DFT results

HSE06@PBE predicts that the (11-20) surface of Pb2SeTe (R-3m) (8.8 Å film) has an electron affinity (EA) of 3.61 eV.
rev-vdW-DF2 gives a two-dimensional structure of Ga2TeSe (R3m, No. 160) (N = 2 layers) (remark: doubtful) an electron affinity (EA) of 4.18 eV.
r2SCAN predicts that the (11-20) surface of AlTlPAs (P3m1, No. 156) (8.2 Å thick layer) has an electron affinity (EA) of 4.14 eV.
PBEsol gives the (100) surface of TiZrSr2O6 (I4/m, No. 87) (11.4 Å thick layer) an electron affinity (EA) of 2.91 eV.
HSE06@PBE gives the (110) surface of BeSnP2 (I-42d) (7.6 Å film) an electron affinity (EA) of 4.35 eV.
HSE06@PBE predicts that a film with its surfaces parallel to the (110) planes of CdTe (about 9 Å thick, with sulfur in place of the outermost tellurium) has an electron affinity (EA) of 4.26 eV.
HSE06@PBE predicts that the (11-20) surface of MgGeN2 (P3m1, No. 156) (9.6 Å thick layer) has an electron affinity (EA) of 3.74 eV.
PBE+D3(BJ) gives a two-dimensional structure of SnSSe (C2/m, No. 12) (1-layer) an electron affinity (EA) of 5.19 eV.